First-principles data

Li2HgSiSe4 (space group I-4) | DFT (LDA) | formation enthalpy -0.72 eV per atom
Ta2Nb (space group I4/mmm) | DFT-PBEsol | electrical resistivity at 300 K 15.3 μΩ-cm